Simulation summary

crystal, system, theory, remark, result
a Si dangling bond (backed by three Si) near the interface of SiO2 on Si(001) (model 3), "0.8 Å into the Si from interface 2, total charge -1, reaction: Si-H + H in a bond of the channel → bare Si + H2", HISS, one path at one site in one model; the bonds that change differ from those named; the reactants have a lower arrangement; the same calculation in HSE06 missed its lab check, "Ea,fwd 1.08 eV"
N2H4* → NH2NH* + H* on Mo(110) precovered with 7.1 NH/nm², surface cell area 1.12 nm², harmonic transition-state theory on RPBE//rev-vdW-DF2, "the layer has a lower arrangement that the search missed; the layer rearranges into a higher form than its reference, and a lower one may exist; the search may have missed a lower arrangement of the layer; any barrier to entering the layer is left out", "log10(sr) at 300 °C, with sr the reactive sticking coefficient without blocking by the layer -8.6"